First-principles data

formula; symmetry; case; method; result
tetragonal Ru2WTi; P4/mmm; -1.5% biaxial strain in the (001) plane; GGA-PBE; "N(E) within ~0.2 eV of E_F 0.717 states/eV per atom; ⟨v_F⟩ 4.697 10⁵ m/s; average of the two in-plane principal stresses (tension taken as positive) -5.420 GPa"
orthorhombic Ni5PtFeMn; Pmm2; -; BLYP; "N(E) within ~0.2 eV of E_F 0.803 states/eV per atom; spin polarisation near the Fermi level -26.12 %; maximum spin magnetic moment on a single atom 3.319 Bohr magnetons"